Calculated properties

Calculations on KInTe [Cmcm] with PBEsol yield a polycrystalline shear modulus in the Voigt-Reuss-Hill approximation of 11.56 GPa, a Hill-averaged Young's modulus of 29.30 GPa, an isotropic Poisson ratio (VRH) of 0.268, a speed of sound (longitudinal, polycrystalline) of 2.898 km s⁻¹, a transverse sound velocity vt of the polycrystalline aggregate of 1.632 km s⁻¹ and a Debye characteristic temperature from elastic data of 163.8 K.
Calculations on ZrTi3O8 [Pm] (-1.2% uniaxial strain along [010]) with DD-RSH-CAM yield a calculated Eg^dir of 5.358 eV.